{"compound": "HgSn2MgSe4", "space_group": "P2/m", "method": "rMS-RPBEl", "density of states within about 0.4 eV of the Fermi level [states/eV per atom]": 0.217}
{"compound": "Ti4Al2Sn5Ge", "space_group": "Cm", "method": "r²SCAN", "density of states within about 0.4 eV of the Fermi level [states/eV per atom]": 0.426}